{"formula": "tetragonal TiHf2Ge2", "sg": "P4/mbm, No. 127", "xc": "PET-OMat-S (machine-learned potential)", "E_form [eV per atom]": -0.69}
{"formula": "orthorhombic Rh5IrW2", "sg": "Amm2, No. 38", "xc": "r²SCAN+rVV10", "remark": "doubtful: it includes the strain energy of another functional's geometry", "E_form [eV per atom]": -0.29}
{"formula": "hexagonal Bi2Si3O9", "sg": "P6_3/m, No. 176", "xc": "HSE06", "remark": "doubtful: it includes the strain energy of another functional's geometry", "E_form [eV per atom]": -2.37}
{"formula": "FrZnAs", "sg": "P-6m2", "xc": "r²SCAN", "E_form [eV per atom]": -0.51}
{"formula": "tetragonal Bi2Sr2Ba2S", "sg": "I4/mmm, No. 139", "xc": "AM05", "E_form [eV per atom]": -1.36}
{"formula": "monoclinic In3Se4", "sg": "C2/m, No. 12", "xc": "PET-OMat-S (machine-learned potential)", "E_form [eV per atom]": -0.47}
{"formula": "Pt7SnSb2", "sg": "I4/mmm", "xc": "BEEF-vdW", "remark": "doubtful: it includes the strain energy of another functional's geometry", "E_form [eV per atom]": -0.28}
{"formula": "tetragonal ZnBa2", "sg": "I4/mmm, No. 139", "xc": "PBEsol", "E_form [eV per atom]": -0.12}